Simulation summary

Crystal	Space group	Case	Method	Result
TiSSe	-	two-dimensional (2D) nanosheet, using the ZrSSe cell parameters	GGA-PBE	mean distance to the nearest neighbour 2.529 Å; height between the outermost atoms 2.739 Å; mean distance from the Ti site to its 6 nearest neighbours 2.558 Å
TaNb2C3	Immm	on the lattice of TaNb2N3	GGA-PBE	mean distance to the nearest neighbour 2.204 Å; mean distance from the C site to its 6 nearest neighbours 2.211 Å
orthorhombic Pd5PtFeMn	Pmmm	using the MnFePtNi5 cell parameters	GGA-PBEsol	mean distance to the nearest neighbour 2.519 Å; mean distance from the Pd site to its 12 nearest neighbours 2.527 Å
shandite Sn2Co3S2	-	+4.5% (10-10) biaxial strain, out-of-plane dimension fixed	GGA-PBE	mean distance to the nearest neighbour 2.344 Å; shortest distance from Sn to its first shell of neighbours 2.725 Å; longest distance from Sn to its first shell of neighbours 3.086 Å
hexagonal AlCd3	P-6m2	using the In3Al cell parameters	GGA-PBE	mean distance to the nearest neighbour 3.212 Å; mean distance from the Cd site to its 12 nearest neighbours 3.282 Å
triclinic CoY6Br10	P-1	-3% uniaxial deformation along [100], cell otherwise fixed	GGA-PBEsol	mean distance to the nearest neighbour 2.727 Å; shortest distance from Co to its first shell of neighbours 2.503 Å; longest distance from Co to its first shell of neighbours 2.616 Å
cubic GdSc	Pm-3m	using the AgGd cell parameters	DFT-LDA	mean distance to the nearest neighbour 3.091 Å; mean distance from the Sc site to its 8 nearest neighbours 3.091 Å
tetragonal Al2NiTa	I-4m2	-4.5% uniaxial deformation along [001], cell otherwise fixed	GGA-PBE	mean distance to the nearest neighbour 2.692 Å; shortest distance from Ta to its first shell of neighbours 2.692 Å; longest distance from Ta to its first shell of neighbours 2.725 Å